DFT results

## magnesium copper arsenide MgCuAs (P3m1, trigonal), (11-20) face, 6.2 Å thick layer
r2SCAN results
electron affinity χ: 4.1 eV

## Ga2SeS (Imm2, orthorhombic), two-dimensional (2D) nanosheet, 2 ML
r2SCAN results
electron affinity χ: 3.7 eV

## fluorite CeO2 (110) surface, 9.5 Å thick layer
HSE06 results
electron affinity χ: 2.5 eV
observed: CeO2 (Fm-3m): electron affinity 4 eV (from conduction band minimum versus vacuum)

## Ga2AlB2As5 (Cm), (010) surface, 7.4 Å film
TM results
electron affinity χ: 4.3 eV

## Cu2GeSe2Te (100) surface (Imm2, orthorhombic), 8.1 Å thick layer
mBEEF results
electron affinity χ: 5.1 eV

## CoAs2O6 (10-11) surface (P-31m, trigonal), 9.1 Å thick layer
EV93 results
remark: not the ground state
electron affinity χ: 5.0 eV

## magnesium tin nitride MgSnN2, film with its surfaces parallel to the (100) planes, ~9 Å thick ({10-10} of the parent hexagonal lattice), outermost Sn replaced by Ge
HSE06 results
electron affinity χ: 3.8 eV

## In4AlP3Sb2 (100) surface (I-4m2, tetragonal), 4.3 Å thick layer
HSE06 results
electron affinity χ: 3.6 eV

## KScO2 (P63/mmc), (11-20) surface, 6.4 Å film
LDA results
electron affinity χ: 1.2 eV

## In3GaAsSb3 (R3m), (11-20) surface, 11.2 Å film
vdW-DF3-opt2 results
electron affinity χ: 4.4 eV

## strontium tin oxide SrSnO3 (Cmcm, orthorhombic), (110) face, 12.2 Å thick layer
AM05 results
electron affinity χ: 2.5 eV

## Pb2HgO2Cl2 (110) surface (C2/m, monoclinic), 11.0 Å thick layer
HSE06 results
electron affinity χ: 3.1 eV

## LaH2Cl (R-3m, rhombohedral), two-dimensional (2D) nanosheet, 3 ML
r2SCAN+D4 results
electron affinity χ: 3.8 eV

## BaTeS3 (Pnma), (001) surface, 5.5 Å film
WC results
electron affinity χ: 2.6 eV

## Hg3Se2Te (010) surface (Cc, monoclinic), 6.7 Å thick layer
mBEEF results
electron affinity χ: 4.6 eV

## LiFeSi2O6 (C2/c), (110) surface, 12.6 Å film
PBEsol results
remark: not the ground state
electron affinity χ: 5.8 eV